First-principles data

Na5Cl4Br (space group C2/m), (110) surface, 3.8 Å film by r2SCAN+D4 -> VBM depth below vacuum 6.77 eV
CdHg2Zn2Se5 (space group R3m), (11-20) surface, 8.4 Å film by SOGGA -> VBM depth below vacuum 5.49 eV